formula	space group	theory	result
CsCl-type GdCd	Pm-3m	r2SCAN	reflectivity at 450 nm 43 %; reflectivity at 550 nm 54 %; reflectivity at 633 nm 57 %; reflectivity at 650 nm 56 %
monoclinic FeH₂Br₅	P2₁/m	r2SCAN+U+rVV10	conduction-band effective mass along a 2.9 m₀
Rb2ZnBiH	P21/m	r2SCAN+rVV10	6p orbital population per Bi atom (occupied states) 4.6; bismuth 6p band centre (filled states only, valence band top at zero) -0.91 eV; 1s orbital population per H atom (occupied states) 1.6; hydrogen 1s band centre (filled states only, valence band top at zero) -3.68 eV
orthorhombic BaSr₅Ca₆	Immm	r2SCAN	minimum strontium–calcium bond distance d_min 4.09 Å; minimum barium–strontium bond distance d_min 4.17 Å
monoclinic CuNi₂(PO₄)₂	P2₁/c	r2SCAN+U	electron effective mass 6.60 m₀
trigonal CdZrBr₆	P3̄1c	r2SCAN+rVV10	4d orbital population per Cd atom (occupied states) 10; cadmium 4d band centre (filled states only, valence band top at zero) -7.03 eV; 4d orbital population per Zr atom (occupied states) 2.5; 4p orbital population per Br atom (occupied states) 5.4; bromine 4p band centre (filled states only, valence band top at zero) -1.42 eV
YNi2B6	Immm	r2SCAN	formation enthalpy -0.40 eV atom⁻¹
monoclinic Li₂Pb₃PaS₆	C2/m	r2SCAN	net magnetic moment μ 0.08 μ_B/atom
orthorhombic ScHf₂Rh₂	Cmcm	r2SCAN	atomic volume 18.0 Å^3/atom
V4O5F7	P21	HSE06	calculated energy band gap 2.84 eV
LaNiF5	C2/c	r2SCAN+U	elastic tensor component C46 -11.4 GPa
orthorhombic In₂Pa₂Se₅	Cmce	r2SCAN+rVV10	4p orbital population per Se atom (occupied states) 4.3; selenium 4p band centre (filled states only, valence band top at zero) -3.41 eV
CaLaPdGe2	C2/m	r2SCAN	imaginary dielectric function ε_2 (interband only) at 3 eV 12; imaginary dielectric function ε_2 (interband only) at 5 eV 7.5
triclinic C₁₀H₁₂N₄O₅	P1̄	r2SCAN+rVV10 shifted to the HSE06 gap	photon energy at which the direct absorption coefficient reaches 1 μm⁻¹ 5.61 eV; calculated absorption onset relative to the band gap 0.01 eV; photon energy at which the direct absorption coefficient reaches 10 μm⁻¹ 5.65 eV; direct absorption coefficient at 589 nm 0.00 per μm; ideal solar cell efficiency for a 0.5 μm thick absorber with direct absorption only 0.0 %
tetragonal MgMnTe₂	P4̄m2	r2SCAN+rVV10	net magnetic moment μ 0.00 μ_B/atom
tetragonal CaCu₂F₁₂	P4̄m2	r2SCAN+rVV10	V_zz(Ca) -0.37 ×10²¹ V/m²; η of the EFG at Ca 0.00; absolute value of the nuclear quadrupole coupling constant of calcium 0.362 MHz; max. NQR freq. (Ca) 0.077 MHz; V_zz(Cu) 1.05 ×10²¹ V/m²; η of the EFG at Cu 0.31